1. BiF₄ (space group No. 139): r2SCAN+rVV10 distance to the next valence band 1.19 eV
2. C₁₅H₇FO₂ (space group No. 2): r2SCAN+rVV10 distance to the next valence band 0.27 eV
3. KAgLaCl5 (space group C2/c): r2SCAN+rVV10 distance to the next valence band 0.00 eV
4. Pd₂GeO₆ (space group No. 58): r²SCAN distance to the next valence band 0.00 eV
5. C15H12ClN3O5 (space group P21): r2SCAN+rVV10 distance to the next valence band 0.00 eV
6. C₆H₄CdNO₅P (space group No. 14): r2SCAN+rVV10 distance to the next valence band 0.10 eV
7. C8H10K2N2Zn (space group C2/c): r2SCAN+rVV10 distance to the next valence band 0.16 eV
8. C₂H₈B₂F₆LiNO (space group No. 63): r2SCAN+rVV10 distance to the next valence band 0.07 eV
9. Rb₂GeCl₂F₄ (space group No. 12): r²SCAN distance to the next valence band 0.00 eV
10. Rb2ZrAt6 (space group Fm-3m): r2SCAN+rVV10 distance to the next valence band 0.00 eV
11. Li₂TlLaO₄ (space group No. 121): r²SCAN distance to the next valence band 0.06 eV
12. NaCaScF₆ (space group No. 102): r²SCAN distance to the next valence band 0.00 eV
13. KMgAuTe2 (space group Cmme): r2SCAN+rVV10 distance to the next valence band 0.00 eV
14. VBO₄ (space group No. 2): r²SCAN distance to the next valence band 0.04 eV
15. Ca6Si2NH (space group P21/c): r²SCAN distance to the next valence band 0.01 eV
16. K₃TlY₂O₆ (space group No. 12): r²SCAN distance to the next valence band 0.00 eV
17. AgAlSiSe₄ (space group No. 82): r2SCAN+rVV10 distance to the next valence band 0.31 eV
18. lithium aluminum molybdate (space group No. 2): r²SCAN distance to the next valence band 0.00 eV
19. SeS (space group C2): r2SCAN+rVV10 distance to the next valence band 0.97 eV
20. Ag2S2O7 (space group C2/m): r²SCAN distance to the next valence band 0.28 eV
21. Ag₃TeF₇ (space group No. 36): r²SCAN distance to the next valence band 0.00 eV
22. Cs₃PaTe₄ (space group No. 65): r2SCAN+rVV10 distance to the next valence band 0.30 eV
23. KNa₂LiBr₄ (space group No. 63): r2SCAN+rVV10 distance to the next valence band 0.00 eV
24. CsLiCu₂I₄ (space group No. 23): r2SCAN+rVV10 distance to the next valence band 0.55 eV